Calculated properties

When orthorhombic CdSSe$_4$ (Pmn2$_1$, orthorhombic) (uniaxial [100] strain of -1.6%) is calculated with r2SCAN+D3(BJ), the lattice constant a is 7.512 Å, the lattice constant b is 7.164 Å, the c-axis length is 7.048 Å, the calculated density is 4.031 g cm⁻³, the mean nearest-neighbour (NN) spacing is 2.348 Å and the shortest Se nearest-neighbour distance is 2.135 Å.
When monoclinic Mg$_2$N$_4$SiSn (C2, monoclinic) ((001) plane strained biaxially by +2.4%) is calculated with SevenNet-l3i5 (machine-learned potential), the average volume per atom is 12.9 Å3/atom.
When hexagonal C$_2$SiTi (P6$_3$mc, hexagonal) (uniaxial [1$\bar{1}$00] strain of -1.5%) is calculated with GGA-PBE, the CBM effective mass is 0.40 m₀.
When K2WO4 (Fd-3m) is calculated with GGA-PBEsol, the hole eff. mass (directional harmonic avg.) is 3.175 m₀.
We ran SevenNet-l3i5 (machine-learned potential) on tetragonal PtRhTi$_2$ (P4/mmm, tetragonal) and found that its average volume per atom is 15.6 Å3/atom.
We ran MACE-MPA-0 (machine-learned potential) on trigonal AlCoNi (P3m1, trigonal) (remark: without LO-TO splitting) and found that its highest optical phonon frequency at Γ is 332 1/cm.
We ran DFT-LDA on WZ AsGa and found that its elastic stiffness coefficient c$_{33}$ is 161.8 GPa and its elastic stiffness coefficient c$_{44}$ is 36.74 GPa.
We ran LAK on cubic Ba$_2$MgO$_6$Te (Fm$\bar{3}$m, cubic) and found that its calculated lowest direct band-gap energy E$_{dir}$ is 2.968 eV.